First-principles data

Compound & Space group & Functional & Shear modulus [GPa] & Young's modulus [GPa] \\
\hline
AsPSnZn & I2₁2₁2₁, #24 & DFT-r2SCAN & 39 & 99 \\
La₂Rh₄Zn₃ & Cmce, #64 & DFT-r2SCAN & 37 & 101 \\
Ni₄P₂Ti & P4₂/mnm, #136 & DFT-r2SCAN & 78 & 208 \\
SnSr₂ & Pnma, #62 & DFT-r2SCAN & 16 & 40 \\
weberite-type La₃O₇Ta & Cmcm, #63 & DFT-r2SCAN & 72 & 183 \\
ordered In₀.₇₅Al₀.₂₅P & I-42m, #121 & DFT-r2SCAN & 38 & 97 \\
cadmium hydroxychloride & P6₃mc, #186 & r2SCAN+rVV10 & 19 & 50 \\
SSb₄Y₅ & C2/m, #12 & DFT-r2SCAN & 43 & 106 \\
Sn₃Zr₅ & P6₃/mcm, #193 & r2SCAN+rVV10 & 61 & 155 \\
GaO₈V₃ & Cm, #8 & r2SCAN+U & 62 & 164 \\
FeNb₆Rh & Pm-3, #200 & DFT-r2SCAN & 83 & 217 \\
Se₄Ta₃ & P6₃/m, #176 & r2SCAN+rVV10 & 53 & 132 \\